the reaction MoCp2Cl2* → Mo(cyclo[CCHCHCHCH])CpCl2* + H* on Mo(110) precovered with 14.3 Zn per nm² (A = 1.75 nm²) was studied in harmonic transition-state theory on RPBE//rev-vdW-DF2 (remark: the barrier may be too high, as the path starts above the reactants' lowest state; may be too fast, as any rise to the separated fragments isn't counted), where its log₁₀ of the forward rate constant kf (s⁻¹) at 200 °C equals -2.9, its log₁₀ of the forward rate constant kf (s⁻¹) at 300 °C equals -0.2, its log₁₀ of the forward rate constant kf (s⁻¹) at 400 °C equals 1.7 and its reactive sticking coefficient at 300 °C (log10) equals -17.6.
Within harmonic transition-state theory on RPBE//rev-vdW-DF2, the reaction Ru(CO)5* → Ru(CO)4* + CO* on Ru(0001) precovered with 10.1 H per nm² (1.59 nm² cell) (remark: a ligand is bound by another atom than usual; an adsorbed state may be short-lived; it may split as it lands; the search may have missed a lower arrangement of the layer; may be too fast, as any rise to the separated fragments isn't counted) is found to have a log₁₀ of the forward rate constant kf (s⁻¹) at 200 °C of 13.0, a log₁₀ of the forward rate constant kf (s⁻¹) at 300 °C of 13.1 and a log₁₀ of the forward rate constant kf (s⁻¹) at 400 °C of 13.1.
Within harmonic transition-state theory on r2SCAN+rVV10//rev-vdW-DF2, Hf(NH3)I2(a) → Hf(NH3)I(a) + I(a) on HfN(100)-Hf/N (remark: the same calculation in rev-vdW-DF2 missed its lab check on barriers) is found to have a log₁₀ of the forward rate constant kf (s⁻¹) at 200 °C of 8.7, a log₁₀ of the forward rate constant kf (s⁻¹) at 300 °C of 9.4 and a log₁₀ of the forward rate constant kf (s⁻¹) at 400 °C of 10.0.
H abstraction from adsorbed BH2OC(CH3)(CHC(CH3)(O)), giving BHOC(CH3)(CHC(CH3)(O))* + H*, on Ir(211) was studied in harmonic transition-state theory on RPBE//rev-vdW-DF2 (remark: a bond is so stretched that an adsorbate may be little more than its pieces; a lower, chelated state may have been missed; the path may not begin at the reactant's pose; no saddle, as the path falls straight to the products), where its log₁₀ of the forward rate constant kf (s⁻¹) at 200 °C equals 10.3, its log₁₀ of the forward rate constant kf (s⁻¹) at 300 °C equals 10.8 and its log₁₀ of the forward rate constant kf (s⁻¹) at 400 °C equals 11.1.
the reaction Rh(Me-amd)(CO)2* → Rh(CO)2* + Me-amd* on Rh(111) precovered with 5.1 C2H5 per nm² (1.57 nm² cell, Me-amd: N,N'-dimethylacetamidinate) was studied in harmonic transition-state theory on optB88-vdW//rev-vdW-DF2 (remark: the same calculation in rev-vdW-DF2 missed its lab check on clean surfaces' barriers; a ligand is bound by another atom than usual; no saddle, and the path may rise further; may be too fast, as any rise to the separated fragments isn't counted), where its log₁₀ of the forward rate constant kf (s⁻¹) at 200 °C equals -3.7, its log₁₀ of the forward rate constant kf (s⁻¹) at 300 °C equals -1.0 and its log₁₀ of the forward rate constant kf (s⁻¹) at 400 °C equals 0.8.
the reaction cyclo[C(CHCH)CHCHCHCH]* → CHCHCHCHCCHCH* on Ni/Si-terminated NiSi(010) (axes b < a < c) was studied in harmonic transition-state theory on optB88-vdW//rev-vdW-DF2 (remark: the same calculation in rev-vdW-DF2 missed its lab check on barriers), where its log₁₀ of the forward rate constant kf (s⁻¹) at 200 °C equals 2.0, its log₁₀ of the forward rate constant kf (s⁻¹) at 300 °C equals 4.0, its log₁₀ of the forward rate constant kf (s⁻¹) at 400 °C equals 5.5 and its log10 kr (s⁻¹) for the reverse reaction at 300 °C equals 2.6.
Within harmonic transition-state theory on r2SCAN+rVV10//rev-vdW-DF2, the reaction PH2* → PH* + H* on Al/Ru-terminated RuAl(110) (remark: the same calculation in rev-vdW-DF2 missed its lab check on barriers; the saddle is mainly another motion than the bond's breaking; the slab's lower magnetic state isn't used) is found to have a log₁₀ of the forward rate constant kf (s⁻¹) at 200 °C of 9.1, a log₁₀ of the forward rate constant kf (s⁻¹) at 300 °C of 9.8, a log₁₀ of the forward rate constant kf (s⁻¹) at 400 °C of 10.3 and a log10 of the reverse rate constant in s⁻¹ at 300 °C, per site at unit coverages of 5.4.
Within harmonic transition-state theory on r2SCAN+rVV10//rev-vdW-DF2, the reaction TiCp2* + H* → Ti(Cp)* + CpH* on Si/Ti-terminated C54-TiSi2(131) (axes a < b < c) (remark: the same calculation in rev-vdW-DF2 missed its lab check on barriers; an adsorbate's ring lies on the surface, and has nearly left its metal; only an estimate, as no saddle converged) is found to have a log10 of the forward rate constant in s⁻¹ at 200 °C, per site at unit coverages of -8.6, a log10 of the forward rate constant in s⁻¹ at 300 °C, per site at unit coverages of -4.7 and a log10 of the forward rate constant in s⁻¹ at 400 °C, per site at unit coverages of -1.9.
Within harmonic transition-state theory on RPBE//rev-vdW-DF2, decomposition of Al(C2H5)3Br* to Al(C2H5)2Br* + C2H5* on D0₂₃-structured (I4/mmm) ZrAl3(110) with Al termination is found to have a log₁₀ of the forward rate constant kf (s⁻¹) at 200 °C of 8.4, a log₁₀ of the forward rate constant kf (s⁻¹) at 300 °C of 9.2, a log₁₀ of the forward rate constant kf (s⁻¹) at 400 °C of 9.7 and a log10 of the reverse rate constant in s⁻¹ at 300 °C, per site at unit coverages of 5.7.
cleavage of hydrogen from surface-bound AlHCl2, with AlCl2 and H both staying adsorbed, on Ni2Al3(10-11) terminated by aluminum was studied in harmonic transition-state theory on RPBE//rev-vdW-DF2, where its log₁₀ of the forward rate constant kf (s⁻¹) at 200 °C equals 9.5, its log₁₀ of the forward rate constant kf (s⁻¹) at 300 °C equals 10.2, its log₁₀ of the forward rate constant kf (s⁻¹) at 400 °C equals 10.6, its log10 of the reverse rate constant in s⁻¹ at 300 °C, per site at unit coverages equals 9.7 and its reactive sticking coefficient at 300 °C (log10) equals 0.0.